First-principles data

formula	symmetry	system	functional	theoretical band gap [eV]
Ge1 O6 Si1 Sn1	P1, No. 1	+2.4% (010) biaxial strain	HSE06@PBE	4.85
Nb1 Si4 Ti1	C2/m, No. 12	+3% (001) biaxial strain	BLYP	0.00